Simulation summary

We ran r2SCAN-D4/SMD//B3LYP-D4 on the cleavage of the Ge–O bond by H2O2 (O–O bond retained) in water for the Ge(OH)3-OGe(OH)3 cluster model of GeO2 (associative pathway, 3 additional explicit waters, etchant concentration 1 mol/L) (remark: this method missed its lab check; in ωB97M-V/SMD it lies below a neighboring minimum, so is no barrier from that side) and found that its G_rel of the Ge–O bond-forming, H-transfer transition state TS1 (25 °C, zero at separated reactants) is 21.2 kJ mol⁻¹ and its Gibbs free energy of the second transition state (H transfer) relative to the separated reactants at 25 °C is 26.9 kJ mol⁻¹.

When bis(cyclopentadienyl)dimethylhafnium adsorbed on a full inhibitor layer of butanethiol (bound by BuSH + OH* → C4H9S* + H2O; 3.3 per nm²) on a-HfO2 with an OH site density of 6.7 sites/nm² (lateral cell area: 1.19 nm²) is calculated with transition-state theory on r2SCAN+rVV10 (remark: not checked against measurements; one patch of a glass that a learned potential made; with estimated vibrations), the Arrhenius activation energy for molecular desorption (250 °C) is 0.60 eV, the log10 of the pre-exponential for desorption of the adsorbed molecule without reaction, in s⁻¹, at 250 °C is 17.8, the log10[k_des,mol (s⁻¹)] at 150 °C is 10.6, the log10[k_des,mol (s⁻¹)] at 250 °C is 12.0 and the log10[k_des,mol (s⁻¹)] at 350 °C is 12.9.

When the reaction Si-H* + SiMe3(NMe2) → Si-NMe2* + SiHMe3 (SiMe3(NMe2) = (dimethylamino)trimethylsilane) on H-capped silicon (100)-(2×1) surface, one H on each atom of the dimers (lateral cell area: 1.18 nm²) is calculated with HSE06-D3(BJ)//r2SCAN+rVV10 (remark: not checked against measurements), the reaction energy to the adsorbed products, relative to the separated reactants is -0.43 eV, the ΔE_rxn (separated reactants → separated products) is -0.10 eV and the energy of desorption of the volatile product is 0.34 eV.

We ran transition-state theory on rev-vdW-DF2//r2SCAN+rVV10 on the reaction O-H* + MoCp2H2 → O-MoH(C5H5)2* + H2 (MoCp2H2 = bis(cyclopentadienyl)dihydridomolybdenum) at a full inhibitor layer of (dimethylamino)trimethylsilane (bound by SiMe3(NMe2) + H* → SiC3H9* + C2H7N; 2.8 per nm²) on amorphous SiO2 with 4.1 OH per nm² (1.45 nm² cell, gas at 10 Pa) (remark: not checked against measurements; from a constrained structure, not a true saddle; one patch of a glass that a learned potential made; the slab has a lower form; with estimated vibrations) and found that its log10 of the surface reaction rate constant relative to the adsorbed state, k in s⁻¹, T = 250 °C is -22.3.

We ran PBE0-D3(BJ) on r2SCAN+rVV10 geometries on the reaction Zn-O + HF → Zn-F + H-O of one molecule with one Zn-O bond in amorphous phase of InGaZnO4 (one typical scissile bond of 1.99 Å, first coordination shell of the attacked Zn: 4 O, of the leaving O: 3 Zn, 1 In at 107°, 108° and 126° from the bond) (remark: a learned potential made the glass) and found that its calculated E_LUMO − E_HOMO at Γ for the starting cell without the molecule is 3.24 eV.

We ran r2SCAN+rVV10 on the etch step *NH + HCl(g) → Cl (on 1 Ga) + *NH-H (HCl splitting its H-Cl bond) on GaN(10-10) surface with one OH on every surface Ga atom and one H on every surface N atom (periodic slab with a lateral area of 0.99 nm²) and found that its new N-H bond length in the product is 1.02 Å.

When an O atom (bonded to H and C, and to Cu of the surface) of intact adsorbed BuOH on bare Cu(111) surface (surface concentration Γ = 1.14 nm⁻²) is calculated with RPBE ΔSCF on r2SCAN+rVV10 geometries (remark: not checked against measurements), the core-level O 1s binding-energy shift (relative to O bonded to H and C in gaseous BuOH, after adding the adsorbate-free surface's work function) is -1.15 eV.

We ran transition-state theory on rev-vdW-DF2//r2SCAN+rVV10 on the reaction Ru(EtCp)2 → C14H17Ru* + H* (by C-H scission; Ru(EtCp)2 = bis(ethylcyclopentadienyl)ruthenium) on pristine Co(0001) (supercell area 0.84 nm², p_gas = 10 Pa) (remark: this method missed its lab check on sticking probabilities; a lower, reacted state exists; assumes that the H is carried off; crowded by its periodic images; the saddle may be that of another motion; with estimated vibrations) and found that its base-10 logarithm of the per-site net rate in s⁻¹ at 150 °C, assuming no competing reactions is 3.8, its base-10 logarithm of the per-site net rate in s⁻¹ at 250 °C, assuming no competing reactions is 3.0, its base-10 logarithm of the per-site net rate in s⁻¹ at 350 °C, assuming no competing reactions is 2.3 and its base-10 logarithm of the per-site net rate in s⁻¹ at 450 °C, assuming no competing reactions is 1.9.

We ran transition-state theory on RPBE//r2SCAN+rVV10 on the etch step (*Ge)(*GeH)(*Si)Si(OH) + H2O(g) → (*Ge)(*Si)Si(OH)2 + *GeH2 (H2O breaking the Si-Ge dimer bond) on Si0.5Ge0.5(100)-2×1 with one H saturating the dangling bond of each dimer atom (scission of the 2.46 Å bond at the Si center initially coordinated by one O (1.66 Å), one Si (2.36 Å) and two Ge (2.40, 2.46 Å), 1.22 nm² cell) (remark: r2SCAN+rVV10 missed its lab check on barriers; one random arrangement of the alloy) and found that its log10 of the reaction rate per free site in s⁻¹ from the gas phase at 1 Torr and 25 °C is -19.4, its log10 of the reaction rate per free site in s⁻¹ from the gas phase at 1 Torr and 250 °C is -9.9, its log10 of the reaction rate per free site in s⁻¹ from the gas phase at 1 Torr and 600 °C is -4.8 and its log base 10 of the per-second reaction rate constant of the adsorbed species at 25 °C is -11.6.

We ran ωB97M(2)//PBE0-D3(BJ) on the gas-phase reaction ReCp(CO)2(NH3) → ReCp(CO)2 + NH3 (remark: not checked against measurements) and found that its ΔH_diss(298 K) of the bond is 166.8 kJ mol⁻¹.

We ran LC-ωPBE-D3(BJ)/SMD//B3LYP-D4 on NH3-promoted aqueous Si–Br hydrolysis in Si(SiH3)3–Br (a model cluster for Si after halogen etching) (microsolvated by 3 additional H2O, c(etchant) = 1 mol/L, direct path without an adduct) (remark: this method missed its lab check; the change with temperature is unreliable; rough, as its top isn't a saddle) and found that its log₁₀(k_TST/s⁻¹) per bond (80 °C, [etchant] = 1 M) is 6.8.

We ran CCSD(T) with measured sublimation enthalpies on the reaction Ir(MeCp)(cod)(g) + 28 HCOOH(g) → Ir(s) + 42 CO(g) + 47/2 H2(g) + 14 H2O(g) (cod: 1,5-cyclooctadiene) and found that its 298 K reaction enthalpy is 23.69 eV.